DFT results

## CuI, sheet, +3% uniaxial strain in its plane, at right angles to a shortest lattice vector, other dimensions held
PET-OMat-S (machine-learned potential) results
energy difference ΔE with respect to the unstrained lattice: 3.465 meV atom⁻¹
uniaxial membrane stress (negative in compression): 0.851 N/m

## Ge9Si [I-4m2], +3.38% shear strain between [001] and [110]
LDA results
energy difference ΔE with respect to the unstrained lattice: 5.062 meV atom⁻¹
τ_shear: 2.143 GPa

## orthorhombic tridymite (silicon(IV) oxide) [C222₁, orthorhombic], (100)-plane biaxial strain: -2.4%, cell clamped out of plane
non-SCC DFTB (tight binding) results
energy difference ΔE with respect to the unstrained lattice: 5.149 meV atom⁻¹
mean biaxial stress (tension positive): -2.520 GPa

## ZrTi3Si8 [C222], -1% uniaxial strain along [100]
PET-OMat-S (machine-learned potential) results
energy difference ΔE with respect to the unstrained lattice: 1.118 meV atom⁻¹
longitudinal stress in uniaxial tension (+) or compression (−): -2.452 GPa

## AlCl3, sheet, +1% biaxial strain in its plane
r2SCAN results
energy difference ΔE with respect to the unstrained lattice: 0.459 meV atom⁻¹
average in-plane stress σ_2D (+ tensile, − compressive): 0.583 N/m

## AgLiS [Cmcm, orthorhombic], -1% (010) biaxial strain
LDA results
energy difference ΔE with respect to the unstrained lattice: 0.604 meV atom⁻¹
mean biaxial stress (tension positive): -0.468 GPa

## zinc-blende GaN [F-43m], +0.8% biaxial strain in the (001) plane
MACE-MPA-0 (machine-learned potential) results
energy difference ΔE with respect to the unstrained lattice: 0.992 meV atom⁻¹
mean biaxial stress (tension positive): 1.693 GPa

## GaIn6P7 [R3m], -2.4% biaxial strain in the (0001) plane, other dimensions held
GFN1-xTB (tight binding) results
energy difference ΔE with respect to the unstrained lattice: 15.64 meV atom⁻¹
mean biaxial stress (tension positive): -4.237 GPa

## Ta₆O₁₃ [C2/m, monoclinic], +1.6% (001) biaxial strain
PBE results
remark: doubtful
energy difference ΔE with respect to the unstrained lattice: 8.333 meV atom⁻¹

## TiO₂ (titanium(IV) oxide) [Fd3̄m, cubic], -1.5% (001) biaxial strain
rigid-ion Morse (force field) results
energy difference ΔE with respect to the unstrained lattice: 2.200 meV atom⁻¹
mean biaxial stress (tension positive): -1.015 GPa

## WMoSSe₃ [P3m1, trigonal], -1.5% (0001) biaxial strain
PET-MAD-S 1.6+D3(BJ) (machine-learned potential) results
energy difference ΔE with respect to the unstrained lattice: 6.603 meV atom⁻¹
mean biaxial stress (tension positive): -3.656 GPa

## wurtzite AlAs [P63mc], +1.2% biaxial strain in the (10-10) plane
GFN1-xTB (tight binding) results
energy difference ΔE with respect to the unstrained lattice: 2.286 meV atom⁻¹
mean biaxial stress (tension positive): 1.392 GPa

## W₂MoO₉ [P3̄m1, trigonal], -0.8% axial strain in the [0001] direction
CHGNet 0.3.0 (machine-learned potential) results
energy difference ΔE with respect to the unstrained lattice: 0.387 meV atom⁻¹
longitudinal stress in uniaxial tension (+) or compression (−): -1.031 GPa

## diopside (CaMgSi2O6) [C2/c], -1% biaxial strain in the (001) plane
MACE-MPA-0+D3(BJ) (machine-learned potential) results
energy difference ΔE with respect to the unstrained lattice: 1.697 meV atom⁻¹
mean biaxial stress (tension positive): -2.547 GPa

## Ga2AlP3 [P3m1], +1% biaxial strain in the (0001) plane
PBEsol results
energy difference ΔE with respect to the unstrained lattice: 2.209 meV atom⁻¹
mean biaxial stress (tension positive): 1.853 GPa

## Ba₂ZrTiO₆ [Fm3̄m, cubic], -1.6% (110) biaxial strain
LDA+U+SOC results
energy difference ΔE with respect to the unstrained lattice: 8.085 meV atom⁻¹
mean biaxial stress (tension positive): -6.288 GPa

## h-boron nitride, (0001)-plane biaxial strain: +1.5%, cell clamped out of plane
r2SCAN+rVV10 results
energy difference ΔE with respect to the unstrained lattice: 13.21 meV atom⁻¹
mean biaxial stress (tension positive): 15.81 GPa

## rutile tin(IV) oxide [P4₂/mnm, tetragonal], +1% (001) biaxial strain
MACE-MPA-0 (machine-learned potential) results
energy difference ΔE with respect to the unstrained lattice: 2.015 meV atom⁻¹
mean biaxial stress (tension positive): 2.545 GPa

## TaMo3S6Se2 [Pm], -1% biaxial strain in the (001) plane
PBE+D3(BJ) results
energy difference ΔE with respect to the unstrained lattice: 2.946 meV atom⁻¹
mean biaxial stress (tension positive): -2.653 GPa

## CsRbCl2 [P4/mmm], +1% biaxial strain in the (001) plane
PET-MAD-S 1.6 (machine-learned potential) results
energy difference ΔE with respect to the unstrained lattice: 0.963 meV atom⁻¹
mean biaxial stress (tension positive): 0.463 GPa

## GeS (germanium(II) sulfide) [R3m, rhombohedral], -0.75% (0001) biaxial strain
PET-OMat-S (machine-learned potential) results
remark: doubtful: it relaxed to a cell whose proportions differ from the given one's by over 8%
energy difference ΔE with respect to the unstrained lattice: 0.294 meV atom⁻¹
mean biaxial stress (tension positive): -0.361 GPa

## spinel tricobalt tetraoxide, strained +5.4% in shear between [001] and [110]
MACE-MPA-0 (machine-learned potential) results
energy difference ΔE with respect to the unstrained lattice: 5.343 meV atom⁻¹
τ_shear: 3.197 GPa

## GaS (gallium monosulfide), freestanding sheet, biaxial in-plane strain ε = +1.2%
WC results
energy difference ΔE with respect to the unstrained lattice: 2.708 meV atom⁻¹
average in-plane stress σ_2D (+ tensile, − compressive): 1.185 N/m

## Nb₆WC₂N₅ [P3m1, trigonal], +1.5% (0001) biaxial strain
PW91 results
remark: doubtful: it includes the strain energy of another functional's geometry
energy difference ΔE with respect to the unstrained lattice: -3.435 meV atom⁻¹

## Sc2In3AlN6 [Amm2], +1.5% uniaxial strain along [010]
PET-MAD-S 1.6 (machine-learned potential) results
energy difference ΔE with respect to the unstrained lattice: 1.934 meV atom⁻¹
longitudinal stress in uniaxial tension (+) or compression (−): 3.427 GPa

## WMoSe₃Te, freestanding sheet, in-plane uniaxial ε = +0.75%, ⊥ shortest lattice translation
PET-OMAD-S+D3(BJ) (machine-learned potential) results
energy difference ΔE with respect to the unstrained lattice: 0.575 meV atom⁻¹
uniaxial membrane stress (negative in compression): 0.786 N/m

## W₃MoO₁₂ [Pmm2, orthorhombic], -0.75% (100) biaxial strain
MACE-MPA-0 (machine-learned potential) results
energy difference ΔE with respect to the unstrained lattice: 1.123 meV atom⁻¹
mean biaxial stress (tension positive): -1.685 GPa

## CdZnO₂ [P3m1, trigonal], -2.25% (0001) biaxial strain
LDA results
energy difference ΔE with respect to the unstrained lattice: 6.744 meV atom⁻¹
mean biaxial stress (tension positive): -3.648 GPa

## rock-salt indium mononitride, strained +0.75% in shear between [110] and [001]
PET-OMat-S (machine-learned potential) results
energy difference ΔE with respect to the unstrained lattice: 0.294 meV atom⁻¹
τ_shear: 0.916 GPa

## ZrBeSi [P6₃/mmc, hexagonal], +1.5% (101̄0) biaxial strain
WC results
energy difference ΔE with respect to the unstrained lattice: 5.567 meV atom⁻¹
mean biaxial stress (tension positive): 4.439 GPa

## Ca₂SrP₂O₈ [R3̄m, rhombohedral], uniaxially strained by +3.6% along [0001], zero transverse strain
r2SCAN+rVV10 results
energy difference ΔE with respect to the unstrained lattice: 9.500 meV atom⁻¹
longitudinal stress in uniaxial tension (+) or compression (−): 7.212 GPa

## rock-salt BaTe [Fm-3m], -4.5% uniaxial strain along [111], other dimensions held
PBE+D3(BJ) results
energy difference ΔE with respect to the unstrained lattice: 12.90 meV atom⁻¹
longitudinal stress in uniaxial tension (+) or compression (−): -2.108 GPa